Computed values

Q: What does HSE06-D3(BJ)//r2SCAN+rVV10 give for the reaction O-H* + Si2Cl6 → O-Si(SiCl3)Cl2* + HCl (first ligand exchange; SiCl3 = trichlorosilyl) on hydroxylated monoclinic ZrO2(-111), with 4.5 bridging OH per nm² (1.33 nm² cell) (remark: r2SCAN+rVV10 missed its lab check on barriers; a higher saddle may lie on the way; the saddle covers only part of the step)?
A: The forward barrier from the adsorbed state is 0.92 eV, the energy of the transition state with respect to the infinitely separated reactants is -2.05 eV and the overall ΔE‡ including the desorption step (greatest rise from any state to any that follows it) is 1.60 eV.

Task: estimate the r²SCAN result for an In atom (bonded to 5 O; to 6 O without the defect; 2.61 Å from the defect) at an O vacancy (charge 0; the missing O was bonded to 2 In and 2 Zn; nearest metals In at 1.7 Å, Zn at 2.1 Å, Zn at 2.4 Å, In at 2.6 Å and Zn at 3.2 Å) in amorphous In-Zn oxide (In:Zn = 1:2) (remark: not checked against measurements; a learned potential made the glass; it may ionize in a larger cell; with the core hole its sign may differ).
Answer: initial-state indium 1s core-electron binding energy minus its mean value in the film without defects -0.12 eV and In 1s binding energy shift without final-state effects, relative to the same atom in the absence of the defect 0.23 eV

Task: estimate the RPBE//rev-vdW-DF2 result for SiH₃Cl* → SiH₂Cl* + H* on Co/Si-terminated CoSi(100) with 0.6 iPr-dad per nm² (1.56 nm² cell, iPr-dad: 1,4-diisopropyl-1,4-diazabutadiene).
Answer: reverse barrier height, Eb,rev, from products at infinite separation on the surface 0.40 eV and apparent activation energy relative to the gas-phase reactant -0.42 eV

Q: What does r2SCAN+rVV10 give for a surface Si atom (bonded to 3 O and F, and to O of the adsorbate; 1.3 Å below the adsorbate-free surface's top heavy atom) beside intact adsorbed Hf(MeCp)2Me(OMe) on am-SiO₂ with a surface F concentration of 4.1 at./nm² (surface concentration Γ = 0.69 nm⁻²) (remark: one small patch, and a learned potential made the glass; the surface is metastable, as it has a lower form; partly dissociated, with a bond stretched by over 18%)?
A: The shortest Si-O bond distance is 1.66 Å, the Si-O bond length (max) is 1.68 Å, the Si–F bond length is 1.77 Å and the length of the Si-O bond to the adsorbed species is 1.71 Å.